crystal & space group & case & functional & remark & result \\
\hline
alpha-V2Zn2O7 & - & at p = 3 GPa & DFT-r2SCAN & - & harmonic mean of the directional hole effective masses 1.924 m₀ \\
beta-PbO & - & at p = 2 GPa & r2SCAN+rVV10 & doubtful & harmonic mean of the directional hole effective masses 1.907 m₀ \\
Co2Lu2Y2Mg3 & C2/m & C2/m atomic arrangement with 42% mixed pairs & PET-OMat-S (machine-learned potential) & - & relative energy E_rel (reference: P2/m ordering) -8.066 meV atom⁻¹ \\
CuRu2Ti3 & P4/mmm & - & DFT-PBEsol & - & DOS within ~0.2 eV of EF 0.714 states/eV per atom \\